Relaxed structures from a DFT study of Br on P's site in InAl3P4 (P-43m)

They can include metastable forms and reference structures, such as a clean host or a free molecule. Learned potentials proposed many of the starting structures, and made any amorphous part.

A periodic cell (Al18BrIn6P23, charge +2), relaxed in r2SCAN:
48
Lattice="-5.5794 -5.5794 5.5794 -5.5794 5.5794 5.5794 -5.5794 0 -11.1589" pbc="T T T"
P -7.067 1.44 -7.015
Al -8.191 -2.592 -5.78
In -5.563 0.023 -5.567
Al -8.396 2.789 -5.564
Br -9.718 -4.12 -4.138
P -7.033 -1.441 -4.117
P -9.714 1.456 -4.132
Al -8.378 0.028 -2.8
Al -2.816 0.003 -2.811
Al -11.146 2.79 -2.814
Al -5.573 2.783 -2.779
Al -11.369 -2.591 -2.613
P -7.031 -4.102 -1.454
P -9.697 -1.446 -1.462
P -4.131 -1.445 -1.465
P -12.595 1.441 -1.482
P -7.047 1.464 -1.465
P -9.725 4.11 -1.438
Al -8.379 -2.789 0.011
In -11.134 0.026 0.014
In -5.602 -0.005 -0.023
Al -8.358 2.781 0.014
P -12.593 -1.468 1.425
P -7.049 -1.444 1.443
P -4.152 1.46 1.426
P -9.711 -4.111 1.452
P -1.49 -1.464 1.48
P -9.696 1.46 1.459
P -7.043 4.143 1.451
Al -5.597 -2.779 2.754
Al -8.367 0.005 2.789
Al -2.827 0.038 2.756
Al -11.139 2.789 2.779
Al -5.598 2.782 2.758
Al -13.77 -0.173 2.962
P -7.07 -4.082 4.099
P -9.71 -1.442 4.111
P -4.158 -1.424 4.091
P -7.041 1.47 4.119
In -5.81 5.371 5.35
Al -8.414 -2.78 5.574
In -11.155 -0.007 5.579
In -5.591 0.032 5.567
Al -8.398 2.784 5.56
P -7.073 -1.417 7.002
P -9.729 1.473 7.02
Al -8.405 0.039 8.339
P -9.68 -1.466 9.672

A periodic cell (Al18BrIn6P23), relaxed in r2SCAN:
48
Lattice="-5.5794 -5.5794 5.5794 -5.5794 5.5794 5.5794 -5.5794 0 -11.1589" pbc="T T T"
P -6.956 1.411 -7.088
Al -8.172 -2.394 -5.854
In -5.424 0.048 -5.573
Al -8.334 2.717 -5.646
In -10.682 5.263 -5.103
Br -9.826 -3.22 -4.257
P -6.975 -1.327 -4.149
P -9.726 1.468 -4.144
Al -5.653 -2.81 -2.806
Al -8.382 0.054 -2.791
Al -11.243 2.721 -2.769
Al -5.527 2.726 -2.773
Al -2.678 -0.013 -2.681
Al -11.42 -2.405 -2.583
P -7.238 -4.223 -1.659
P -4.16 -1.48 -1.481
P -9.719 -1.346 -1.38
P -12.721 1.42 -1.423
P -7.02 1.436 -1.425
P -9.756 3.978 -1.405
Al -8.374 -2.827 -0.048
In -5.57 -0.047 0.019
Al -8.371 2.74 0.043
In -11.217 0.045 0.091
P -12.556 -1.604 1.419
P -7.056 -1.501 1.444
P -4.13 1.484 1.397
P -7.044 4.119 1.445
P -9.583 -4.142 1.515
P -9.73 1.452 1.502
Al -14.198 -0.328 2.541
Al -2.771 0.052 2.66
Al -5.632 -2.844 2.822
Al -8.39 -0.041 2.774
Al -5.599 2.775 2.755
P -4.157 -1.319 3.973
P -9.687 -1.487 4.121
P -7.069 1.449 4.081
P -4.108 4.041 4.073
P -6.832 -4.261 4.335
Al -8.314 -2.826 5.55
In -11.271 -0.018 5.455
In -5.596 0.035 5.548
Al -8.424 2.759 5.541
P -7.158 -1.305 7.01
P -9.836 1.454 6.957
P -7.098 4.038 7.03
Al -8.543 0.051 8.338

A periodic cell (Al18BrIn6P23, charge +1, atomic moments summing to 0.2 μB), relaxed in r2SCAN:
48
Lattice="-5.5794 -5.5794 5.5794 -5.5794 5.5794 5.5794 -5.5794 0 -11.1589" pbc="T T T"
P -7.064 -1.477 -9.672
P -7.061 1.432 -7.012
Al -8.156 -2.557 -5.816
In -5.564 0.001 -5.575
Al -8.378 2.787 -5.571
Br -9.706 -4.136 -4.131
P -7.025 -1.443 -4.111
P -9.708 1.451 -4.133
Al -8.374 0.02 -2.802
Al -2.807 0.006 -2.811
Al -11.144 2.788 -2.802
Al -5.57 2.779 -2.782
Al -11.393 -2.56 -2.587
P -7.033 -4.111 -1.459
P -9.686 -1.448 -1.461
P -4.124 -1.45 -1.465
P -12.585 1.433 -1.484
P -7.04 1.458 -1.464
P -9.712 4.102 -1.44
Al -8.374 -2.795 0.008
In -11.138 0.003 0.007
In -5.588 -0.001 -0.02
Al -8.352 2.777 0.012
P -9.708 -4.115 1.446
P -12.592 -1.475 1.432
P -7.043 -1.445 1.44
P -4.136 1.453 1.431
P -9.697 1.457 1.455
P -7.035 4.137 1.451
Al -5.595 -2.786 2.753
Al -8.362 0.01 2.786
Al -2.81 0.016 2.769
Al -11.138 2.782 2.781
Al -5.587 2.78 2.761
Al -13.793 -0.165 2.935
P -7.061 -4.092 4.1
P -9.701 -1.445 4.108
P -4.161 -1.425 4.08
P -7.033 1.467 4.119
In -5.817 5.332 5.337
Al -8.405 -2.787 5.569
In -11.152 -0.007 5.574
In -5.587 0.015 5.567
Al -8.389 2.781 5.564
P -7.077 -1.42 6.995
P -9.724 1.463 7.024
Al -8.389 0.02 8.348
P -9.668 -1.479 9.67

A periodic cell (Al18BrIn6P23), relaxed in r2SCAN with forces of up to 0.13 eV/Å left:
48
Lattice="-5.5794 -5.5794 5.5794 -5.5794 5.5794 5.5794 -5.5794 0 -11.1589" pbc="T T T"
P -6.796 -1.236 -9.864
P -7.167 1.427 -6.898
In -10.641 -5.053 -5.88
Al -8.618 -3.015 -5.867
In -11.077 -0.012 -5.637
In -5.712 -0.134 -5.512
Al -8.458 2.805 -5.508
P -7.258 -1.681 -4.167
P -9.718 1.429 -4.095
P -4.206 1.374 -4.126
Br -9.917 -4.377 -3.138
Al -13.869 -0.038 -2.863
Al -11.159 2.846 -2.864
Al -5.642 -2.81 -2.769
Al -8.41 -0.072 -2.801
Al -2.798 -0.041 -2.807
Al -5.597 2.751 -2.781
Al -11.429 -2.585 -2.435
P -12.556 1.446 -1.558
P -15.218 -1.47 -1.517
P -4.128 -1.481 -1.465
P -7.057 1.397 -1.472
P -6.973 -4.142 -1.308
P -9.747 -1.403 -1.335
P -9.733 3.958 -1.29
In -5.564 -0.016 -0.02
Al -8.434 -2.832 0.055
In -11.197 0.101 0.07
Al -8.35 2.665 0.087
P -7.076 -1.437 1.415
P -4.119 1.465 1.413
P -12.64 -1.436 1.497
P -7.008 4.094 1.453
P -9.714 1.429 1.562
Al -5.606 -2.757 2.708
Al -2.713 0.024 2.668
Al -8.359 -0.028 2.836
Al -5.557 2.775 2.794
Al -13.737 -0.273 3.218
P -7.056 -4.11 4.02
P -4.112 -1.394 3.952
P -9.706 -1.488 4.125
P -7.007 1.445 4.135
Al -8.354 -2.838 5.528
Al -8.241 2.889 5.589
In -11.045 -0.014 5.667
P -6.966 -1.51 6.961
P -9.603 1.509 7.036

A periodic cell (Al36BrIn12P47, charge +2), relaxed in r2SCAN:
96
Lattice="5.5794 11.1589 5.5794 5.5794 5.5794 -11.1589 -5.5794 11.1589 -5.5794" pbc="T T T"
P 1.428 15.267 -12.579
Al 2.804 13.936 -11.133
In 0.007 16.759 -11.113
Al 2.781 19.52 -11.126
P 4.108 9.741 -9.733
P 1.453 12.61 -9.71
P -1.454 15.283 -9.703
P 4.133 15.287 -9.701
P 1.464 18.197 -9.675
P 4.124 20.864 -9.708
P 7.038 23.763 -9.699
Al -0.007 8.377 -8.364
Al 2.772 11.179 -8.355
Al 0.025 13.962 -8.388
Al 5.582 13.957 -8.356
Al 2.8 16.73 -8.357
Al 5.572 19.53 -8.367
Al 2.791 22.307 -8.364
Al 5.589 25.077 -8.369
Al 5.381 8.563 -8.18
P -1.431 12.596 -7.064
P 4.096 7.016 -7.011
P 1.455 9.704 -7.034
P 7.048 9.713 -7.024
P 4.123 12.619 -7.038
P 1.456 15.281 -7.03
P 7.039 15.295 -7.029
P 4.12 18.2 -7.039
P 1.456 20.863 -7.03
P 7.025 20.869 -7.035
P 4.115 23.782 -7.043
Al -2.6 14.142 -5.777
Al 2.794 2.798 -5.585
Al 2.771 8.383 -5.555
In 0.045 11.18 -5.572
In 5.568 11.187 -5.556
Al 8.343 13.931 -5.581
Al 2.801 13.957 -5.579
In 5.568 16.744 -5.581
In 0.026 16.767 -5.592
Al 2.792 19.531 -5.584
Al 8.328 19.538 -5.569
In 5.566 22.322 -5.586
P -1.42 9.686 -4.152
P 1.45 7.03 -4.127
P 4.13 9.702 -4.126
Br -4.124 12.599 -4.126
P 1.485 12.617 -4.116
P 7.042 12.616 -4.105
P -1.442 15.293 -4.112
P 4.13 15.284 -4.124
P 9.682 15.266 -4.087
P 1.475 18.195 -4.117
P 7.024 18.203 -4.12
P 4.125 20.861 -4.126
Al 2.804 5.599 -2.808
Al 0.026 8.355 -2.776
Al 5.581 8.378 -2.78
Al 2.804 11.151 -2.781
Al 0.035 13.941 -2.799
Al 5.575 13.952 -2.787
Al 2.796 16.728 -2.789
Al 8.328 16.747 -2.791
Al -0.001 19.512 -2.815
Al 2.788 22.326 -2.831
Al -2.598 10.959 -2.599
P 1.428 4.161 -1.472
P -1.466 7.046 -1.466
P 4.123 7.04 -1.458
P -1.454 12.637 -1.455
P 4.12 12.621 -1.459
P 1.453 15.284 -1.456
P 7.033 15.282 -1.454
P -1.456 18.205 -1.457
P 4.115 18.203 -1.463
P 1.493 20.846 -1.475
P 1.46 9.706 -1.448
In 0.01 5.639 0.01
Al 2.804 8.377 0.002
In 0.019 11.156 0.017
In 5.579 11.165 -0.012
Al 2.792 13.95 -0.007
In -0.004 16.735 -0.005
In 5.572 16.742 -0.013
Al 2.788 19.497 0.012
P 7.038 12.624 1.445
P 4.123 15.29 1.446
P 1.468 7.059 1.467
P 4.131 9.716 1.458
P 1.455 12.632 1.455
Al 5.59 13.959 2.749
Al 2.786 5.604 2.784
Al 2.769 11.16 2.768
Al 2.791 16.726 2.792
P 4.095 12.673 4.096
In 5.347 10.945 5.348

A periodic cell (Al36BrIn12P47), relaxed in r2SCAN:
96
Lattice="5.5794 11.1589 5.5794 5.5794 5.5794 -11.1589 -5.5794 11.1589 -5.5794" pbc="T T T"
P 1.413 15.187 -12.553
Al -2.777 13.929 -11.153
In 0.034 16.76 -11.17
Al 2.783 19.495 -11.21
In 0.044 11.119 -11.147
Al 2.804 13.943 -11.122
P 4.005 9.847 -9.725
P 1.415 12.657 -9.693
P -1.452 15.315 -9.729
P 4.138 15.316 -9.713
P 1.466 18.212 -9.701
P 4.129 20.825 -9.736
Al 2.795 5.582 -8.373
Al 0.008 8.35 -8.357
Al -2.793 11.161 -8.367
Al -0.011 13.995 -8.377
Al 5.594 14.001 -8.361
Al 2.804 16.753 -8.37
Al 5.604 19.519 -8.379
Al 2.794 22.273 -8.375
Al 2.712 11.245 -8.346
Al 5.532 25.039 -8.319
Al 5.329 8.767 -8.15
P 4.136 7.072 -7.043
P 1.433 9.737 -7.033
P 7.032 9.827 -6.951
P -1.465 12.65 -7.024
P 4.113 12.664 -7.039
P 1.457 15.31 -7.038
P 7.06 15.308 -7.02
P 4.133 18.209 -7.032
P 7.076 20.825 -7.028
P 1.457 20.857 -7.021
P 4.111 23.694 -7.003
Al -2.571 14.346 -5.831
Al 2.782 8.416 -5.59
Al 2.785 13.975 -5.573
Al 8.378 13.966 -5.567
In 0.076 16.849 -5.603
In 5.593 16.754 -5.569
Al 2.821 19.548 -5.564
Al 8.446 19.463 -5.598
In 0.013 5.541 -5.537
In -0.011 11.18 -5.548
In 5.557 11.269 -5.506
In -5.047 10.849 -5.049
P 1.468 7.077 -4.164
P -1.393 9.609 -4.167
Br -4.244 13.537 -4.245
P 4.123 9.731 -4.125
P 1.459 12.632 -4.116
P 7.065 12.645 -4.075
P 9.681 15.24 -4.068
P 4.141 15.278 -4.124
P -1.37 15.407 -4.129
P 1.506 18.225 -4.096
P 7.059 18.206 -4.116
P 4.151 20.87 -4.098
Al -3.018 10.864 -3.018
Al 2.816 5.665 -2.869
Al -2.784 5.568 -2.786
Al 0.037 8.364 -2.776
Al 5.586 8.395 -2.795
Al 2.79 11.173 -2.778
Al -0.049 13.917 -2.799
Al 5.596 13.968 -2.76
Al 2.786 16.693 -2.788
Al 0.014 19.546 -2.783
P 1.436 4.268 -1.576
P -1.638 12.539 -1.641
P -1.462 7.056 -1.463
P 4.12 7.084 -1.466
P 1.426 15.246 -1.452
P 4.157 18.115 -1.47
P 1.514 20.818 -1.48
P 1.448 9.736 -1.443
P 4.127 12.63 -1.448
P 7.063 15.291 -1.43
P -1.442 18.22 -1.444
In -0.068 11.227 -0.071
In 0.007 5.636 0.006
Al 2.799 8.421 0.014
In 5.591 11.174 0.01
Al 2.781 13.939 0.023
In 0.007 16.739 0.005
Al 2.841 19.459 -0.048
P 1.463 7.081 1.462
P 4.141 9.729 1.478
P 1.473 12.582 1.471
P 7.044 12.627 1.477
P 4.133 15.246 1.494
P 1.464 18.195 1.462
Al 2.795 5.641 2.794
Al 2.894 11.206 2.892
Al 5.562 13.883 2.865
P 4.349 12.473 4.347

A periodic cell (Al36BrIn12P47, charge +1, atomic moments summing to 0.2 μB), relaxed in r2SCAN:
96
Lattice="5.5794 11.1589 5.5794 5.5794 5.5794 -11.1589 -5.5794 11.1589 -5.5794" pbc="T T T"
P 1.438 15.263 -12.582
In -0.004 11.166 -11.16
Al -2.781 13.956 -11.161
Al 2.806 13.934 -11.142
In -0.005 16.74 -11.128
Al 2.783 19.518 -11.136
P 4.1 9.74 -9.727
P 1.458 12.618 -9.706
P -1.457 15.281 -9.694
P 4.133 15.283 -9.7
P 1.457 18.191 -9.686
P 4.124 20.861 -9.707
Al -0.003 8.376 -8.361
Al 2.777 11.174 -8.359
Al 0.019 13.958 -8.381
Al 5.581 13.952 -8.357
Al 2.798 16.729 -8.363
Al 5.575 19.526 -8.368
Al 2.791 22.308 -8.364
Al 5.589 25.08 -8.363
Al 5.351 8.569 -8.154
P -1.419 12.589 -7.075
P 4.085 7.01 -6.999
P 1.464 9.702 -7.039
P 7.047 9.71 -7.023
P 4.12 12.62 -7.037
P 1.458 15.283 -7.033
P 7.04 15.289 -7.029
P 4.121 18.196 -7.04
P 1.457 20.861 -7.031
P 7.027 20.866 -7.035
P 4.117 23.777 -7.04
Al -2.573 14.15 -5.811
In 0 5.587 -5.583
Al 2.777 8.379 -5.562
In 0.031 11.161 -5.584
In 5.566 11.176 -5.567
Al 8.351 13.932 -5.578
Al 2.797 13.955 -5.581
In 5.573 16.741 -5.581
In 0.014 16.755 -5.595
Al 2.794 19.528 -5.584
Al 8.339 19.536 -5.57
P 1.456 7.037 -4.122
P -1.423 9.684 -4.141
P 4.127 9.704 -4.124
Br -4.114 12.588 -4.115
P 1.475 12.611 -4.123
P 7.036 12.612 -4.107
P -1.442 15.29 -4.114
P 4.128 15.282 -4.125
P 9.682 15.262 -4.084
P 1.472 18.192 -4.122
P 7.03 18.197 -4.117
P 4.131 20.858 -4.13
Al -2.784 5.567 -2.784
Al 2.801 5.594 -2.802
Al 0.02 8.354 -2.774
Al 5.579 8.376 -2.784
Al 2.798 11.149 -2.782
Al 0.025 13.939 -2.798
Al 5.575 13.949 -2.785
Al 2.796 16.729 -2.789
Al 8.338 16.737 -2.78
Al 0.002 19.512 -2.807
Al 2.799 22.317 -2.821
Al -2.623 10.976 -2.623
P 1.431 4.162 -1.481
P -1.464 7.044 -1.465
P 4.124 7.041 -1.461
P -1.456 12.632 -1.458
P 4.119 12.617 -1.459
P 1.454 15.282 -1.457
P -1.459 18.199 -1.46
P 4.119 18.198 -1.461
P 1.496 20.841 -1.476
P 1.461 9.703 -1.448
P 7.029 15.278 -1.449
In 0.002 5.618 0.001
Al 2.803 8.372 0.001
In 0.011 11.152 0.009
In 5.579 11.162 -0.008
Al 2.791 13.947 -0.004
In -0.005 16.733 -0.006
Al 2.795 19.501 0.011
P 4.124 15.287 1.447
P 1.464 7.05 1.463
P 4.131 9.71 1.459
P 1.455 12.623 1.455
P 7.041 12.617 1.451
P 1.459 18.182 1.46
Al 2.786 5.59 2.784
Al 2.779 11.157 2.778
Al 5.588 13.957 2.76
P 4.101 12.667 4.102
In 5.346 10.931 5.346

A periodic cell (Al36BrIn12P47), relaxed in r2SCAN:
96
Lattice="5.5794 11.1589 5.5794 5.5794 5.5794 -11.1589 -5.5794 11.1589 -5.5794" pbc="T T T"
Br 1.283 18.042 -14.353
Al 2.999 16.487 -13.575
P 4.117 12.596 -12.606
P 1.438 15.159 -12.476
P 4.189 18.192 -12.508
Al 2.813 13.859 -11.081
In -0.007 16.744 -11.126
In 5.638 16.72 -11.066
Al 2.792 19.529 -11.093
P 4.137 9.696 -9.685
P 1.464 12.554 -9.679
P 7.039 12.609 -9.692
P -1.461 15.28 -9.694
P 4.135 15.252 -9.669
P 1.453 18.188 -9.67
P 4.144 20.884 -9.687
Al 0.028 13.94 -8.399
Al 2.787 16.714 -8.351
Al 5.596 19.533 -8.365
Al 2.805 22.345 -8.36
Al 5.568 25.183 -8.446
Al 2.784 11.139 -8.331
Al 5.603 13.938 -8.33
Al 5.323 8.602 -7.979
P -1.41 12.562 -7.159
P 4.128 18.184 -7.059
P 4.139 23.829 -7.069
P 1.423 9.703 -7.019
P 4.121 12.613 -7.014
P 1.434 15.272 -7.025
P 7.062 15.289 -7.023
P 1.454 20.878 -7.047
P 7.061 20.872 -7.048
P 3.99 7.029 -6.905
P 7.029 9.786 -6.907
In -5.05 11.676 -5.906
Al -3.032 13.709 -5.893
Al 2.79 2.798 -5.587
In -0.019 11.194 -5.58
Al 2.782 13.954 -5.572
Al 8.505 14.063 -5.561
In -0.125 16.62 -5.556
In 5.592 16.747 -5.586
Al 2.757 19.483 -5.618
Al 8.371 19.517 -5.586
In 5.584 22.336 -5.635
Al 2.709 8.41 -5.501
In 5.598 11.276 -5.467
P 9.949 15.515 -4.287
P -1.675 15.08 -4.216
P 1.397 18.133 -4.177
P 4.143 20.822 -4.222
P 1.407 7.057 -4.099
P -1.476 9.718 -4.116
P 4.124 9.729 -4.101
P 1.446 12.618 -4.117
P 7.124 12.721 -4.097
P 4.128 15.292 -4.13
P 7.052 18.197 -4.124
Al 8.45 16.722 -2.872
Al 2.825 22.248 -2.879
Al 2.781 5.609 -2.819
Al -0.02 8.369 -2.76
Al 5.571 8.373 -2.769
Al 2.78 11.168 -2.771
Al -0.071 13.932 -2.84
Al 5.604 13.988 -2.783
Al -2.809 16.685 -2.817
Al 2.762 16.737 -2.815
Al -0.007 19.499 -2.819
Al 5.575 19.531 -2.82
P 1.398 4.181 -1.569
P 4.111 7.024 -1.452
P 4.127 12.638 -1.476
P 1.399 15.277 -1.509
P 7.083 15.317 -1.483
P -1.474 18.181 -1.489
P 4.104 18.213 -1.494
P 1.484 20.817 -1.536
P 1.447 9.704 -1.44
Al 2.761 13.965 -0.051
In 5.6 16.778 -0.063
In 0.024 5.574 0.002
Al 2.789 8.361 0.002
In 5.574 11.173 -0.008
In -0.001 16.756 -0.021
Al 2.767 19.53 -0.023
P 4.126 9.701 1.44
P 4.099 15.333 1.354
P 1.453 18.21 1.446
P 1.496 12.638 1.475
P 7.034 12.62 1.451
Al 5.514 13.999 2.701
Al 2.812 11.155 2.794
Al 2.792 16.744 2.757
P 4.098 12.667 4.069

A periodic cell (Al18BrIn6P23), relaxed in r2SCAN:
48
Lattice="-5.5794 -5.5794 5.5794 -5.5794 5.5794 5.5794 -5.5794 0 -11.1589" pbc="T T T"
Al -8.363 -0.027 -8.336
P -7.065 1.413 -6.956
P -9.681 4.102 -7.05
Al -7.806 -2.21 -6.146
In -11.133 0.03 -5.56
In -5.555 -0.04 -5.555
Al -8.355 2.805 -5.563
Br -9.69 -4.259 -4.069
P -7.03 -1.449 -4.061
P -9.695 1.479 -4.107
P -12.634 4.093 -4.098
Al -13.941 -0.012 -2.792
Al -8.365 0.03 -2.791
Al -2.799 0 -2.792
Al -11.155 2.803 -2.756
Al -5.563 2.777 -2.764
Al -11.63 -2.308 -2.324
P -4.122 -1.457 -1.451
P -9.646 -1.447 -1.451
P -12.553 1.393 -1.488
P -7.018 -4.127 -1.435
P -7.018 1.448 -1.439
P -9.67 4.09 -1.415
Al -8.365 -2.804 0.014
In -11.129 -0.025 0.022
In -5.566 -0.002 0.014
Al -8.331 2.77 0.03
P -7.044 -1.455 1.448
P -9.698 -4.117 1.463
P -12.582 -1.474 1.474
P -4.105 1.449 1.464
P -9.69 1.459 1.474
P -7.021 4.132 1.471
Al -5.603 -2.796 2.764
Al -8.353 0.007 2.798
Al -11.144 2.779 2.8
Al -5.579 2.772 2.783
Al -13.829 -0.129 2.914
P -7.046 -4.114 4.119
P -9.691 -1.451 4.119
P -4.208 -1.428 4.082
P -7.028 1.458 4.133
In -5.744 5.383 5.423
Al -8.397 -2.804 5.57
In -11.136 -0.008 5.593
Al -8.378 2.777 5.573
P -7.082 -1.416 6.96
P -9.707 1.462 7.048

A periodic cell (Al18BrIn6P23), relaxed in r2SCAN:
48
Lattice="-5.5794 -5.5794 5.5794 -5.5794 5.5794 5.5794 -5.5794 0 -11.1589" pbc="T T T"
Al -8.337 -0.062 -8.351
P -7.044 1.438 -7.01
Al -7.728 -2.181 -6.273
In -5.58 -0.07 -5.604
In -11.127 -0.007 -5.605
Al -8.365 2.774 -5.584
Br -9.758 -4.242 -4.062
P -7.04 -1.495 -4.11
P -9.698 1.448 -4.139
Al -8.351 -0.006 -2.839
Al -2.806 -0.023 -2.843
Al -5.56 2.75 -2.807
Al -11.167 2.777 -2.775
Al -11.376 -2.584 -2.605
P -7.014 -4.144 -1.475
P -9.656 -1.473 -1.492
P -4.117 -1.484 -1.494
P -12.567 1.338 -1.531
P -7.012 1.42 -1.479
P -9.669 4.065 -1.445
Al -8.365 -2.827 -0.023
In -11.131 -0.046 -0.024
In -5.552 -0.024 -0.024
Al -8.326 2.741 -0.008
P -9.705 -4.143 1.412
P -12.586 -1.49 1.428
P -7.037 -1.479 1.404
P -9.684 1.421 1.43
P -4.084 1.415 1.431
P -7.014 4.101 1.433
Al -5.593 -2.822 2.719
Al -5.564 2.737 2.739
Al -11.138 2.757 2.748
Al -8.345 -0.023 2.76
Al -13.814 -0.167 2.907
P -4.203 -1.462 4.039
P -7.054 -4.134 4.066
P -9.687 -1.479 4.082
P -7.018 1.431 4.095
P -4.09 4.072 4.075
In -5.787 5.325 5.344
Al -8.389 -2.829 5.538
Al -8.37 2.754 5.531
In -11.139 -0.038 5.55
P -7.052 -1.465 6.946
P -9.702 1.426 6.996
P -7.047 4.065 7.028
Al -8.364 -0.044 8.316

A periodic cell (Al18BrIn6P23, charge +2), relaxed in HSE06:
48
Lattice="-5.5794 -5.5794 5.5794 -5.5794 5.5794 5.5794 -5.5794 0 -11.1589" pbc="T T T"
P -7.068 1.434 -7.017
Al -8.194 -2.595 -5.78
In -5.568 0.025 -5.557
Al -8.392 2.785 -5.564
Br -9.714 -4.113 -4.133
P -7.038 -1.447 -4.111
P -9.714 1.456 -4.134
Al -8.377 0.033 -2.801
Al -2.809 0.003 -2.809
Al -11.145 2.784 -2.813
Al -5.579 2.785 -2.779
Al -11.366 -2.593 -2.612
P -7.038 -4.093 -1.46
P -9.688 -1.448 -1.464
P -4.129 -1.448 -1.469
P -12.592 1.435 -1.478
P -7.043 1.46 -1.461
P -9.737 4.115 -1.435
Al -8.383 -2.792 0.018
In -11.123 0.026 0.014
In -5.595 -0.009 -0.022
Al -8.358 2.785 0.007
P -12.592 -1.463 1.42
P -7.05 -1.443 1.441
P -4.157 1.463 1.429
P -9.711 -4.112 1.463
P -1.49 -1.464 1.489
P -9.685 1.462 1.457
P -7.043 4.136 1.452
Al -5.592 -2.779 2.744
Al -8.37 0.001 2.79
Al -2.836 0.038 2.757
Al -11.135 2.785 2.774
Al -5.597 2.784 2.765
Al -13.773 -0.174 2.963
P -7.067 -4.071 4.095
P -9.715 -1.444 4.113
P -4.166 -1.423 4.096
P -7.049 1.472 4.113
In -5.809 5.372 5.35
Al -8.418 -2.782 5.574
In -11.166 -0.008 5.574
In -5.596 0.04 5.566
Al -8.396 2.787 5.563
P -7.069 -1.421 6.998
P -9.729 1.468 7.011
Al -8.399 0.042 8.333
P -9.669 -1.465 9.67

A periodic cell (Al18BrIn6P23, charge +1, net moment 1 μB), relaxed in HSE06:
48
Lattice="-5.5794 -5.5794 5.5794 -5.5794 5.5794 5.5794 -5.5794 0 -11.1589" pbc="T T T"
P -7.071 -1.481 -9.665
P -7.066 1.432 -7.009
Al -8.149 -2.553 -5.82
In -5.57 -0.001 -5.572
Al -8.375 2.792 -5.566
Br -9.711 -4.123 -4.135
P -7.027 -1.448 -4.101
P -9.71 1.452 -4.138
Al -8.376 0.026 -2.804
Al -2.798 0.007 -2.809
Al -11.141 2.792 -2.803
Al -5.57 2.772 -2.783
Al -11.397 -2.554 -2.576
P -7.037 -4.115 -1.465
P -15.241 -1.479 -1.492
P -9.674 -1.45 -1.459
P -4.125 -1.447 -1.471
P -12.581 1.434 -1.489
P -7.038 1.454 -1.461
P -9.713 4.104 -1.433
Al -8.372 -2.803 0.012
In -11.135 0.002 0.001
In -5.58 0 -0.018
Al -8.354 2.772 0.012
P -9.707 -4.124 1.449
P -12.584 -1.471 1.435
P -7.046 -1.44 1.436
P -4.138 1.458 1.437
P -7.035 4.135 1.447
P -9.696 1.45 1.455
Al -5.596 -2.785 2.743
Al -8.365 0.007 2.79
Al -2.817 0.014 2.773
Al -11.135 2.775 2.781
Al -5.589 2.784 2.766
Al -13.804 -0.161 2.926
P -7.054 -4.086 4.103
P -9.713 -1.444 4.109
P -4.169 -1.431 4.082
P -7.038 1.469 4.116
In -5.814 5.328 5.342
Al -8.411 -2.788 5.565
In -11.154 0.001 5.578
In -5.589 0.018 5.564
Al -8.389 2.785 5.562
P -7.073 -1.429 6.987
P -9.714 1.464 7.025
Al -8.379 0.016 8.343

A periodic cell (Al18BrIn6P23), relaxed in HSE06:
48
Lattice="-5.5794 -5.5794 5.5794 -5.5794 5.5794 5.5794 -5.5794 0 -11.1589" pbc="T T T"
P -6.959 1.409 -7.088
Al -8.173 -2.393 -5.853
In -5.427 0.051 -5.574
Al -8.332 2.725 -5.648
In -10.671 5.242 -5.091
Br -9.839 -3.221 -4.269
P -6.971 -1.331 -4.146
P -9.724 1.478 -4.143
Al -5.653 -2.815 -2.797
Al -8.384 0.053 -2.795
Al -11.244 2.727 -2.767
Al -5.522 2.723 -2.772
Al -2.667 -0.001 -2.671
Al -11.423 -2.404 -2.586
P -7.244 -4.231 -1.664
P -4.157 -1.476 -1.485
P -9.718 -1.349 -1.379
P -12.716 1.418 -1.422
P -7.021 1.436 -1.428
P -9.752 3.979 -1.402
Al -8.368 -2.833 -0.05
In -5.571 -0.045 0.013
Al -8.368 2.74 0.047
In -11.213 0.047 0.092
P -12.551 -1.604 1.423
P -7.054 -1.501 1.441
P -4.132 1.492 1.388
P -7.045 4.127 1.446
P -9.577 -4.145 1.515
P -9.726 1.452 1.508
Al -14.204 -0.334 2.534
Al -2.778 0.058 2.659
Al -5.647 -2.852 2.831
Al -8.389 -0.045 2.777
Al -5.602 2.776 2.753
P -4.165 -1.32 3.97
P -9.693 -1.482 4.128
P -7.067 1.446 4.084
P -4.11 4.046 4.068
P -6.812 -4.28 4.355
Al -8.307 -2.833 5.534
In -11.278 -0.008 5.452
Al -8.427 2.758 5.54
In -5.593 0.036 5.552
P -7.164 -1.306 7.003
P -9.846 1.459 6.956
P -7.101 4.043 7.028
Al -8.543 0.06 8.333

A periodic cell (Al18BrIn6P23, charge +2), relaxed in DD-RSH-CAM:
48
Lattice="-5.5794 -5.5794 5.5794 -5.5794 5.5794 5.5794 -5.5794 0 -11.1589" pbc="T T T"
P -7.07 1.435 -7.018
Al -8.197 -2.599 -5.778
In -5.568 0.024 -5.556
Al -8.392 2.786 -5.564
Br -9.716 -4.113 -4.134
P -7.043 -1.451 -4.109
P -9.712 1.458 -4.132
Al -8.377 0.033 -2.801
Al -2.808 0.004 -2.808
Al -11.145 2.784 -2.813
Al -5.579 2.785 -2.779
Al -11.364 -2.597 -2.615
P -7.042 -4.091 -1.463
P -15.245 -1.466 -1.49
P -9.685 -1.453 -1.469
P -4.126 -1.451 -1.471
P -12.594 1.437 -1.48
P -7.045 1.462 -1.462
P -9.735 4.113 -1.437
Al -8.384 -2.793 0.018
In -11.122 0.025 0.013
In -5.594 -0.009 -0.023
Al -8.359 2.786 0.007
P -12.593 -1.464 1.421
P -7.053 -1.445 1.443
P -4.156 1.465 1.431
P -9.709 -4.11 1.466
P -1.492 -1.465 1.493
P -9.682 1.464 1.459
P -7.045 4.135 1.454
Al -5.592 -2.779 2.744
Al -8.37 0 2.791
Al -2.836 0.039 2.758
Al -11.135 2.785 2.774
Al -5.596 2.786 2.766
Al -13.776 -0.172 2.959
P -7.068 -4.068 4.094
P -9.713 -1.446 4.111
P -4.164 -1.425 4.094
P -7.051 1.475 4.111
In -5.802 5.379 5.356
Al -8.418 -2.782 5.575
In -11.167 -0.007 5.573
In -5.596 0.04 5.566
Al -8.395 2.788 5.563
P -7.071 -1.422 7
P -9.727 1.47 7.012
Al -8.399 0.042 8.333
